| Formula | Space group | Method | Remark | Average electron effective mass [m0] |
|---|---|---|---|---|
| InGa2AlSb3As | P1 | PBEsol | doubtful: the gap is so narrow that the bands may be inverted | 0.02 |
| tetragonal Cs<sub>2</sub>Ca<sub>2</sub>SbBi | #99 | rev-vdW-DF2 | - | 0.18 |
| TlBr2I | C2/m | r2SCAN | - | 0.48 |
| rhombohedral ordered AlP<sub>0.2</sub>As<sub>0.2</sub>Sb<sub>0.6</sub> | #160 | SCAN+rVV10 | - | 0.15 |
| orthorhombic RbCa<sub>2</sub>Cl<sub>5</sub> (rubidium calcium chloride) | #71 | PBEsol | - | 0.90 |
| orthorhombic Ga<sub>3</sub>BP<sub>4</sub> | #38 | SG4 | doubtful | 0.40 |
| tetragonal AuAlI<sub>4</sub> (gold aluminum iodide) | #82 | HSE06 | - | 0.37 |
| In3AlAs2Sb2 | Cmm2 | r2SCAN | doubtful: the gap is so narrow that the bands may be inverted | 0.03 |
| monoclinic NiC<sub>2</sub>N<sub>2</sub>Se<sub>2</sub> | #12 | r2SCAN+rVV10 | doubtful | 1.14 |
| trigonal ordered Ba<sub>0.5</sub>Sr<sub>0.5</sub>CaOS | #156 | PBEsol | - | 0.37 |
| Sr2SiO4 | I4/mmm | PBEsol+D3 | - | 0.54 |
| cubic CsNa<sub>2</sub>As (cesium sodium arsenide) | #225 | SCAN | - | 0.13 |
| rhombohedral B<sub>7</sub>P<sub>2</sub>Bi<sub>3</sub>Sb<sub>2</sub> | #160 | HSE06 | doubtful | 0.37 |
| monoclinic CsNaMgO<sub>2</sub> (cesium sodium magnesium oxide) | #15 | PBEsol | - | 0.32 |
| triclinic ordered HgIn<sub>0.5</sub>Al<sub>0.5</sub>I<sub>2</sub> | #1 | PBEsol | doubtful | 0.39 |
| trigonal ZnSnSeO<sub>6</sub> | #149 | LDA | - | 0.23 |